Computed values

1. amorphous InGaZnO4 of low density (5.53 g/cm³), O atom (bonded to 3 Ga and 1 Zn at 1.85 to 2.43 Å), defect-free, quenched sample 7: LAK on r²SCAN geometries (remark: such values missed their lab check; a learned potential made the glass) quadrupole coupling C_Q of ¹⁷O 2.96 MHz